{"formula": "α-cristobalite SiO2(101) with 4.9 single silanols per nm²", "case": "band of the C-C stretch of CH3 bonded to C (mixed with the wag of CH2 bonded to C and Si; one mode per cell) at the reacting site after the step O-H* + Si(nPr)Cl3 → O-Si(nPr)Cl2* + HCl, 1.6 nm² cell", "xc": "rev-vdW-DF2", "remark": "not checked against measurements; the product may have lower forms", "IR intensity per cell with the field normal to the surface [km/mol]": 0.1}
{"formula": "β-Si₃N₄(0001) functionalized with NH₂ at 6.0/nm² and NH at 6.0/nm²", "case": "band of the rock of CH2 bonded to C and Si (mixed with the rock of CH3 bonded to C; the higher in wavenumber of 2 such; one mode per cell) at the reacting site after the step N-H* + Si(nPr)Cl3 → N-Si(nPr)Cl2* + HCl, in-plane cell area of 1.5 nm²", "xc": "DFT (PBEsol)", "remark": "not checked against measurements; the product may have lower forms; rough, from few k-points", "absolute IR intensity A per cell (E ∥ surface, both directions summed) [km/mol]": 35}